Within r2SCAN + SOC, Ti5CoSn3 in P63/mcm is found to have a magnetic anisotropy constant of 0.054 MJ/m³ and a magnetic anisotropy energy of 0.054 meV per magnetic atom.
Within r2SCAN + SOC, orthorhombic Fe2NiCu in No. 47 is found to have a magnetic anisotropy constant of 0.88 MJ/m³, a magnetic anisotropy energy of 0.084 meV per magnetic atom, a magnetic anisotropy field of 1.4 T, a magnetic hardness parameter of 0.64 and a bound on the energy product of 529 kJ/m³.
Within r2SCAN + SOC, rhombohedral Pd2PtAg in No. 160 is found to have a magnetic anisotropy constant of -2.55 MJ/m³ and a magnetic anisotropy energy of -0.33 meV per magnetic atom.
rhombohedral Sc3Co8Zn in No. 160 was studied in r2SCAN + SOC, where its magnetic anisotropy constant equals 0.37 MJ/m³ and its magnetic anisotropy field equals 1.2 T.